Crystal; Space group; Theory; Remark; Result
SmOBr; P4/nmm, No. 129; r²SCAN+rVV10; -; "electron mass (in the ab plane) 0.66 m_e; electron mass (along c) 0.98 m_e"
SrLa4Co2; P-1, No. 2; DFT-r2SCAN; -; "plasma frequency 1.65 eV; rms Fermi velocity 2.30 ×10⁵ m/s; resistivity times mean free path 44.9 ×10⁻¹⁶ Ω m²; lowest plasma frequency 1.38 eV; highest plasma frequency 1.92 eV; resistivity times mean free path along best axis 33.8 ×10⁻¹⁶ Ω m²"
TbPdGe; Imm2; DFT-r2SCAN; -; "mean Bader basin volume (Tb) 16.7 Å³; mean Bader basin volume (Pd) 21.6 Å³; mean Bader basin volume (Ge) 20.2 Å³"
LaPdCuSn2; P2_1/m, No. 11; DFT-r2SCAN; -; "interband ε2 (0.5 eV) 48; interband ε2 (0.75 eV) 24; interband ε2 (1 eV) 18; interband ε2 (1.25 eV) 16; interband ε2 (1.5 eV) 14; interband ε2 (2 eV) 14"
CeCuNTe; P4/nmm, No. 129; DFT-r2SCAN; -; "field gradient Vzz (Cu) -0.27 ×10²¹ V/m²; field gradient's asymmetry (Cu) 0.00; quadrupole coupling size (Cu) 1.42 MHz; highest NQR line (Cu) 0.712 MHz; field gradient Vzz (N) 0.60 ×10²¹ V/m²; field gradient's asymmetry (N) 0.00"
Mg4Pd5Ga; P4/mmm; DFT-r2SCAN; -; "unscreened plasma energy of free electrons 6.66 eV; lowest plasmon 12.53 eV; plasmonic quality −ε1/ε2 at 633 nm 1.2; sunlight absorbed by an opaque piece 26 %; daylight through a 10 nm film 45 %; width of hyperbolic range 0.00 eV"
Pb2SBr2; Cmcm, No. 63; r²SCAN + spin-orbit coupling; -; r2SCAN gap with the coupling 1.42 eV
WMoTe3Se; P3m1, No. 156; r²SCAN+rVV10 shifted to the HSE06 gap; -; "refractive index at long wavelengths 3.82; electronic permittivity 14.6; refractive index at 589 nm 4.52; birefringence at long wavelengths 0.784; birefringence at 589 nm 1.016; onset of direct absorption at 1 per μm 1.40 eV"
cubic pyrochlore Cd2Re2O7; -; DFT-r2SCAN; -; states at the Fermi level 0.23 per eV per atom
Sr2SnO2S2; C2/m, No. 12; DFT-r2SCAN; -; "energy above hull 65 meV/atom; cohesive energy 4.78 eV/atom; density 4.64 g/cm³; formation energy with spin-orbit coupling -2.141 eV/atom"
Ti2V2GeSi; P4mm, No. 99; DFT-r2SCAN; elastically unstable; "elastic constant (C11) 184 GPa; elastic constant (C12) 203 GPa; elastic constant (C13) 91.6 GPa; elastic constant (C33) 350 GPa; elastic constant (C44) 98.5 GPa; elastic constant (C66) 160 GPa"
K2VO(P2O7); P4bm; r²SCAN+U shifted to the HSE06 gap; -; "onset of direct absorption at 1 per μm 5.44 eV; calculated onset above band gap 1.11 eV; onset of direct absorption at 10 per μm 7.09 eV; direct absorption at 589 nm 0.00 per μm; efficiency of an ideal solar cell 0.5 μm thick by direct absorption 0.0 %"
RbTaCl6; R-3m, No. 166; DFT-HSE06; -; calculated band gap 3.57 eV
BaRh6B4; P6/mmm, No. 191; DFT-r2SCAN; -; "unscreened plasma energy of free electrons 4.37 eV; least unscreened plasma energy over polarisations 3.49 eV; lowest plasmon 15.03 eV; plasmonic quality −ε1/ε2 at 633 nm 0.11; sunlight absorbed by an opaque piece 47 %; daylight through a 10 nm film 32 %"
Ta5Ir4Au; P4/mmm; DFT-r2SCAN; -; "absorption of a small sphere in water (400 to 700 nm) 11 μm²/μm³; absorption of a small sphere in water (700 to 1350 nm) 7.4 μm²/μm³"
Rh4SnSb3; Pm; DFT-r2SCAN; -; "mean Bader basin volume (Rh) 17.9 Å³; mean Bader basin volume (Sn) 18.0 Å³; mean Bader basin volume (Sb) 19.5 Å³"